Simulation summary

compound	symmetry	case	method	remark	result
hexagonal gadolinium indate	-	-	DFT (r2SCAN)	the magnetic order is undecided	largest atomic moment 6.87 μB; magnetisation 0.38 T; lead of parallel spins over the best other order -3 meV per magnetic atom
BeGeAs2	I-42d	(110) surface	r2SCAN+rVV10	-	ionization potential 5.26 eV
Ca1 In1 Sb1	Cmcm	-	r2SCAN+rVV10	-	computed band gap 0.00 eV
Ni8 W1	I4/mmm	-	DFT (r2SCAN)	-	formation energy -0.01 eV per atom
Ba1 Mg2 O3	Immm	-	DFT (r2SCAN)	-	density 4.91 g/cm³; energy above competing phases 48 meV/atom; cohesive energy 5.19 eV/atom
ordered MgTe0.0625S0.9375	I-43m	-	r2SCANh	-	net magnetic moment 0.00 μB per atom
Ag4 Ce3 Sn4	Immm	(121) face	DFT (r2SCAN)	-	adsorption energy of whole NH3 in r2SCAN -1.05 eV
Cu2 Mg1 Se3 Si1 Te1	Pmn21	-	r2SCAN+rVV10	-	bulk modulus 63 GPa
NH4CdCl3-type rubidium tin iodide	-	-	r2SCAN+rVV10	-	hole self-trapping energy 0.196 eV; depth of the self-trapped hole's level 0.69 eV
Ga1 Ge2 Rh2	P-3m1	-	DFT (r2SCAN)	-	mean energy of a set of vacancies 0.92 eV
ScWN3	R3c	-	DFT (r2SCAN)	-	volume 11.6 Å³ per atom
In1 Mo3 Te3	P63/m	-	r2SCAN+rVV10	-	volume 25.3 Å³ per atom